DFT results

| Formula | System | Functional | Remark | Reaction energy of the ligand's uptake [eV] |
|---|---|---|---|---|
| hexacoordinate site on the (01-12) face of GaF3 | reaction Ga(CH3)2* + F* + Al(CH3)3(g) → Ga(CH3)3* + AlF(CH3)2(g) at a top Ga atom (originally bonded to 6 F), in-plane supercell area: 2.01 nm2 | ωB97M-V//r2SCAN+rVV10 | not checked against measurements; a state may be metastable | -0.36 |
| AgCl(100) slab | reaction Ag* + Cl* + Hacac(g) → Ag(acac)* + HCl(g) at a top Ag atom (originally bonded to 4 Cl), in-plane supercell area: 1.81 nm2 | rev-vdW-DF2//r2SCAN+rVV10 | not checked against measurements; the whole slab distorted, so it may not be the real surface | 0.82 |
| LaF3(0001) slab | reaction La* + F* + HCl(g) → LaCl* + HF(g) at a top La atom (originally bonded to 9 F), in-plane supercell area: 1.33 nm2 | HSE06-D3(BJ)//r2SCAN+rVV10 | not checked against measurements | -0.30 |
| bare MgO(100) surface | reaction Mg* + CH3SH(g) → Mg(SCH3)* + H* (on O) at a top Mg atom (originally bonded to 5 O), in-plane supercell area: 1.41 nm2 | rev-vdW-DF2//r2SCAN+rVV10 | not checked against measurements | -0.36 |
| fluorinated m-HfO2(-111), F areal density 18.3 × 10¹⁴ cm⁻² | reaction Hf(C2H5)2* + F* + C2H6(g) → Hf(C2H5)3* + HF(g) at a top Hf atom (originally bonded to already come out onto the surface, 6.3 Å from its site, and has 6 F), reconstructed surface, 1.31 nm² cell | HSE06-D3(BJ)//r2SCAN+rVV10 | not checked against measurements; the surface has many rebuilt forms, and lower ones may exist; the surface is metastable, as it has a lower form | 2.47 |
| fluorinated alpha-Al2O3(0001), 15.3 F/nm² | reaction Al* + F* + SiBr4(g) → AlBr* + SiFBr3(g) at a top Al atom (originally bonded to 3 O and 3 F), in-plane supercell area: 1.37 nm2 | ωB97M-V//r2SCAN+rVV10 | not checked against measurements | 0.80 |
| bare NiO(100) surface | reaction Ni* + H(Me2amd)(g) → Ni(Me2amd)* + H* (on O) (Me2amd = N,N'-dimethylacetamidinate) at a top Ni atom (originally bonded to 5 O), in-plane supercell area: 1.38 nm2 | RPBE//r2SCAN+rVV10 | not checked against measurements | 0.19 |
| (11-20) surface of α-AlF3 | reaction Al(CH3)* + F* + Al(CH3)3(g) → Al(CH3)2* + AlF(CH3)2(g) at a top Al atom (originally bonded to 5 F), in-plane supercell area: 1.39 nm2 | RPBE//r2SCAN+rVV10 | not checked against measurements; a state may be metastable | 1.13 |
| HfF4(100) slab | reaction Hf* + F* + Ga(NMe2)3(g) → Hf(NMe2)* + GaF(NMe2)2(g) at a top Hf atom (originally bonded to 6 F), in-plane supercell area: 1.52 nm2 | RPBE//r2SCAN+rVV10 | not checked against measurements | 0.26 |
| beta-ZrF4 (-111) | reaction Zr* + pyridine(g) → Zr(py)* (py = pyridine) at a top Zr atom (originally bonded to 6 F), in-plane supercell area: 1.80 nm2 | RPBE//r2SCAN+rVV10 | not checked against measurements; a state may be metastable | -0.34 |
| anatase TiO2(101) covered with 10.3 F per nm² | reaction Ti(CH3)* + F* + Al(CH3)3(g) → Ti(CH3)2* + AlF(CH3)2(g) at a top Ti atom (originally bonded to 4 O and 2 F), in-plane supercell area: 1.16 nm2 | RPBE//r2SCAN+rVV10 | not checked against measurements; a state may be metastable | 0.75 |
| InF3(01-12) slab | reaction In* + F* + H2(g) → InH* + HF(g) at a top In atom (originally bonded to 6 F), in-plane supercell area: 1.17 nm2 | ωB97M-V//r2SCAN+rVV10 | not checked against measurements; a state may be metastable | 1.27 |
| F-terminated bixbyite Y2O3(111) (3.1 F nm⁻²) | reaction Y(acac)2* + F* + Sn(acac)2(g) → Y(acac)3* + SnF(acac)(g) at a top Y atom (originally bonded to 3 O and 3 F), in-plane supercell area: 1.94 nm2 | RPBE//r2SCAN+rVV10 | not checked against measurements; a state may be metastable | 0.92 |
| NiCl2(10-14) with one added NiCl2 unit | reaction Ni* + PEt3(g) → Ni(PEt3)* at the added Ni atom (originally bonded to 4 Cl), 1.44 nm² cell | RPBE//r2SCAN+rVV10 | not checked against measurements; another spin state is close in energy; its electronic state is in doubt | -1.20 |
| Cu(111) with one atom added on the surface | reaction CuI* + PMe3(g) → CuI(PMe3)* at the added Cu atom (originally bonded to 3 Cu), in-plane supercell area: 1.37 nm2 | rev-vdW-DF2//r2SCAN+rVV10 | not checked against measurements | -1.73 |
| amorphous HfO2 with 6.7×10¹⁴ F atoms/cm² | reaction Hf* + F* + HCl(g) → HfCl* + HF(g) at a top Hf atom (originally bonded to 5 F and 1 O), in-plane supercell area: 1.19 nm2 | HSE06-D3(BJ)//r2SCAN+rVV10 | not checked against measurements; one patch of a glass that a learned potential made; the surface is metastable, as it has a lower form | 0.05 |